| formula | case | functional | remark | 0 K thermochemical threshold energy [eV] |
|---|---|---|---|---|
| e + SiH2(CF3) → CF3 + SiH2+ + 2e (dissociative ionization, gas phase) | - | r2SCAN-D4//ωB97X-D3(BJ) | not checked against measurements | 11.63 |
| electron-attachment-induced fragmentation of vapor-phase ZnClBr into ZnCl⁻ and neutral Br | - | B2GP-PLYP-D3(BJ)//ωB97X-D3(BJ) | not checked against measurements | 1.70 |
| the gas-phase ion-pair formation e⁻ + ZrCl3(NC4H8) → ZrCl2(NC4H8)⁺ + Cl⁻ + e⁻ | ligand: pyrrolidino | r2SCAN-D4//ωB97X-D3(BJ) | not checked against measurements | 8.08 |
| gas-phase ion-pair formation e⁻ + InMe(iPr) → InMe⁻ + iPr⁺ + e⁻ | - | B2GP-PLYP-D3(BJ)//ωB97X-D3(BJ) | not checked against measurements | 7.90 |